Bi₂Sb₂SeSTe₄ [No. 8], nanosheet, 3 layers thick by optB88-vdW (remark: doubtful) => electron affinity 5.93 eV
xenotime YPO4 [I41/amd], (110) surface, 9.7 Å film by PBE0 => electron affinity 1.73 eV
(11-20)-oriented Pb₂SSe surface [No. 156], 7.6-Å-thick slab by DFT-PBE => electron affinity 3.01 eV
(110)-oriented Sc₂InN₃ surface [No. 139], 6.8-Å-thick slab by DFT (LDA) => electron affinity 3.13 eV
(010)-oriented InGa₃P₂As₂ surface [No. 8], 4.0-Å-thick slab by HSE06@PBE => electron affinity 3.42 eV
skippenite (Bi2Se2Te) [R-3m], sheet, 2 layers by HSE06@PBE => electron affinity 4.59 eV
(11-20)-oriented InAl₂As₃ surface [No. 156], 8.3-Å-thick slab by SCAN => electron affinity 4.00 eV
AlP, thin film exposing the (110) face, approximately 10 Å thick, with N on the outermost P sites by DFT-PBEsol => electron affinity 4.55 eV